crystal; space group; case; method; remark; CBM depth below vacuum [eV]; expt.
berndtite (tin(IV) sulfide); P-3m1; two-dimensional crystal, 1 layer thick; HSE06; -; 4.95; SnS2 (P-3m1): electron affinity 4.16 eV (single crystal, 300 K, slight surface contamination, possible band bending, XPS and IPES)
MgO (magnesia); -; thin film exposing the (110) face, roughly 8 Å in thickness, outermost Mg sites occupied by Cd; LDA; -; 4.77; -
Mg3P2 (trimagnesium diphosphide); P-3m1; (11-20)-oriented surface, 12.4 Å thick; PBE; -; 3.32; -
rhombohedral germanium monotelluride(11-20); -; 8.4 Å thick; r²SCAN; -; 4.06; GeTe (R3m): electron affinity 4.2 eV (2e+20 carriers per cm³, from Al-Al2O3-GeTe junction, tunnelling)
GeSc2Te4; I-4m2; (100) surface, 5.9 Å film; HSE03; -; 3.95; -
Sn4SSe7; Pm; two-dimensional crystal, N = 2 layers; r2SCAN+D3(BJ)-ATM; doubtful; 5.33; -
SnSeS(110); Imma; 8.0 Å thick; LDA; -; 5.38; -
Ga4AlPAs4(100); I-4m2; 4.0 Å thick; PBEsol; -; 3.85; -